Computed values

HfO<sub>2</sub> (hafnium oxide) (space group Pca2<sub>1</sub>), polar orthorhombic, axes b < c < a, shear on the (001) plane along [010], other stress components relaxed | DFT (r2SCAN) | minimum optical phonon frequency at Γ (10.5% shear strain, imaginary shown as negative): 2.21 THz
Ge<sub>3</sub>N<sub>4</sub> (germanium nitride) (space group P6<sub>3</sub>/m), isostructural with β-Si<sub>3</sub>N<sub>4</sub>, [0001] tensile strain under uniaxial stress conditions | DFT (r2SCAN) | min. phonon freq. (17.5% tensile strain, small-supercell q-points, excl. Γ acoustic modes, imaginary if < 0): 2.77 THz
ZnO (space group P63mc), wurtzite structure, in compression along [2-1-10], other stresses relaxed | DFT (r2SCAN) (remark: past the first instability in r2SCAN) | minimum phonon frequency over q-points commensurate with a small supercell at a compressive strain of 14% (excluding acoustic modes at Γ, imaginary given as negative): 1.45 THz | minimum phonon frequency over q-points commensurate with a small supercell at a compressive strain of 16% (excluding acoustic modes at Γ, imaginary given as negative): 1.34 THz | minimum phonon frequency over q-points commensurate with a small supercell at a compressive strain of 18% (excluding acoustic modes at Γ, imaginary given as negative): 1.21 THz | minimum phonon frequency over q-points commensurate with a small supercell at a compressive strain of 20% (excluding acoustic modes at Γ, imaginary given as negative): 1.11 THz | minimum phonon frequency over q-points commensurate with a small supercell at a compressive strain of 30% (excluding acoustic modes at Γ, imaginary given as negative): -4.91 THz
BAs (space group F-43m), in shear on (110) along [001], other stresses relaxed | DFT (r2SCAN) | lowest vibrational frequency of a small supercell strained 21% in shear (rigid translations removed, imaginary shown as negative): 4.36 THz
CuZn intermetallic (space group Pm-3m), under [111] uniaxial tensile stress | DFT (r2SCAN) (remark: past the first instability in r2SCAN) | min. phonon freq. (5% tensile strain, small-supercell q-points, excl. Γ acoustic modes, imaginary if < 0): -0.69 THz | min. phonon freq. (10% tensile strain, small-supercell q-points, excl. Γ acoustic modes, imaginary if < 0): -1.37 THz | min. phonon freq. (15% tensile strain, small-supercell q-points, excl. Γ acoustic modes, imaginary if < 0): -1.81 THz
CoSi<sub>2</sub> (cobalt disilicide) (space group Fm-3m), fluorite structure, (111)[11-2] shear, other stress components relaxed | DFT (r2SCAN) | lowest vibrational frequency of a small supercell strained 17.5% in shear (rigid translations removed, imaginary shown as negative): 1.63 THz
InN (indium nitride) (space group P6<sub>3</sub>mc), hexagonal wurtzite, tensile loading parallel to [2-1-10], cell otherwise free to deform | DFT (r2SCAN) | min. phonon freq. (17.5% tensile strain, small-supercell q-points, excl. Γ acoustic modes, imaginary if < 0): 1.78 THz
Cu<sub>3</sub>Sn intermetallic (space group Pmmn), D0a with b < c < a, relaxed shear, slip plane (001), shear direction [010] | DFT (r2SCAN) | lowest vibrational frequency of a small supercell strained 12.2% in shear (rigid translations removed, imaginary shown as negative): 1.68 THz